Computed values

formula  case  theory  Rh-O distance in the transition state (breaking bond) [Å]  magnitude of the transition state's imaginary frequency (rigid slab) [cm-1]  net Bader charge on the adsorbate in the transition state [e]  zero-point correction to the forward barrier [eV]
reaction Rh(acac)(cod)* → Rh(cod)* + acac* on Rh(211) precovered with 7.9 NH per nm²  1.78 nm² cell, acac: acetylacetonate, cod: 1,5-cyclooctadiene  rev-vdW-DF2  2.62  57  -0.28  -0.05